RPBE gives a single Co adatom on the Mo(211) surface (remark: the same calculation in r2SCAN+rVV10 missed its lab check on metal adatoms; functionals disagree on its spin) an adatom binding energy relative to the free atom (negative = bound) of -4.159 eV. rev-vdW-DF2 gives a single P adatom on a MoSe2 monolayer (remark: not checked against measurements) an adatom binding energy relative to the free atom (negative = bound) of -0.677 eV. HSE06+D3(BJ)//r2SCAN+rVV10 predicts that a single Ag adatom on monolayer h-BN under 3% of biaxial tension (remark: the same calculation in r2SCAN+rVV10 missed its lab check on metal adatoms) has an adatom binding energy relative to the free atom (negative = bound) of -0.216 eV. PBEsol gives an individual Co adatom on Cu(100) in the presence of 0.25 ML of coadsorbed O (remark: the same calculation in r2SCAN+rVV10 missed its lab check on metal adatoms; the added element's arrangement is assumed) an adatom binding energy relative to the free atom (negative = bound) of -4.701 eV. r2SCAN+rVV10 gives a single Fe adatom on monolayer WS2 (remark: this method missed its lab check on metal adatoms) an adatom binding energy relative to the free atom (negative = bound) of -1.646 eV. rev-vdW-DF2 predicts that an isolated In atom on Cl–Si(111) with one Cl bonded to every outermost Si atom (remark: the same calculation in r2SCAN+rVV10 missed its lab check on metal adatoms) has an adatom binding energy relative to the free atom (negative = bound) of -1.593 eV. PBEsol gives one Au adatom on the Ru(0001) surface biaxially compressed by 3% (remark: the same calculation in r2SCAN+rVV10 missed its lab check on metal adatoms) an adatom binding energy relative to the free atom (negative = bound) of -3.564 eV. r2SCAN+rVV10 gives a single Ir adatom on the Zr(0001) surface (remark: this method missed its lab check on metal adatoms; the adatom is metastable, as it's lower once it enters or rearranges the surface; the slab's magnetism may be an artefact) an adatom binding energy relative to the free atom (negative = bound) of -8.242 eV. r2SCAN+rVV10 gives a single V adatom on the Rh(110) surface (remark: this method missed its lab check on metal adatoms; the adatom is metastable, as it's lower once it enters or rearranges the surface; functionals disagree on its spin; the slab's magnetism may be an artefact) an adatom binding energy relative to the free atom (negative = bound) of -5.306 eV. RPBE predicts that a single Pb adatom on the Al(111) surface (remark: the same calculation in r2SCAN+rVV10 missed its lab check on metal adatoms) has an adatom binding energy relative to the free atom (negative = bound) of -2.551 eV. r2SCAN+rVV10 predicts that a single Ta adatom on Ti(0001) under 3% of biaxial tension (remark: this method missed its lab check on metal adatoms; functionals disagree on its spin) has an adatom binding energy relative to the free atom (negative = bound) of -5.842 eV. r2SCAN+rVV10 predicts that a single In adatom on the Ir(111) surface (remark: this method missed its lab check on metal adatoms) has an adatom binding energy relative to the free atom (negative = bound) of -3.669 eV.